Calculated properties

[r²SCAN] thorium ruthenium boride ThRu2B2 [Fddd], (111) surface plane (remark: on (111), O next to Th, H to Ru): final-state energy for H2O dissociation onto adjacent sites (r2SCAN) = -2.69 eV
[r²SCAN] Li15Sn4 intermetallic [I-43d], (110) surface plane (remark: on the second side of (110), O next to Li, H to Li and Sn): final-state energy for H2O dissociation onto adjacent sites (r2SCAN) = -2.10 eV
[r²SCAN] gadolinium nickel silicide GdNiSi2 [Cmcm], (131) surface plane (remark: on (131), O next to Gd, H to Si): final-state energy for H2O dissociation onto adjacent sites (r2SCAN) = -1.38 eV
[r²SCAN] barium gold gallium germanide BaAuGa2Ge [I4mm], (103) surface plane (remark: on the GaGe side of (103), O next to Ba, H to Ge): final-state energy for H2O dissociation onto adjacent sites (r2SCAN) = -0.78 eV
[r²SCAN] alpha-BaZn2As2 [Pnma], (001) surface (remark: on (001), O next to Ba and Zn, H to As): final-state energy for H2O dissociation onto adjacent sites (r2SCAN) = -1.43 eV
[r²SCAN] Ti5CN4(10-110) slab [R-3m] (remark: on (1 0 −1 10), O next to Ti, H to N): final-state energy for H2O dissociation onto adjacent sites (r2SCAN) = -0.48 eV
[r²SCAN] Ni2AuAl intermetallic [P4/mmm], (111) surface plane (remark: on (111), O next to Al and Ni, H to Ni): final-state energy for H2O dissociation onto adjacent sites (r2SCAN) = -1.32 eV